DFT results

crystal	symmetry	case	theory	remark	effective mass of electrons [mₑ]
K2LiVS4	Fddd	-2% biaxial strain in the (001) plane	PBEsol+U	-	1.81
Ca3VO4	Pm-3m	-	PBE	doubtful	1.40
Sc4InN5	I4/mmm	-0.75% biaxial strain in the (001) plane	PBE	doubtful: the gap is so narrow that the bands may be inverted	0.23
ZnSiO3	R32	+3.6% uniaxial strain along [0001]	LDA	-	0.33
LaLuAl2O6	R3	-	LAK	-	4.65
NiH2O2	-	nanosheet	r²SCAN	-	0.71
Mg3ZnF8	Immm	-	PBEsol	-	0.54
InPS4	I-4	-	RPBE	-	0.46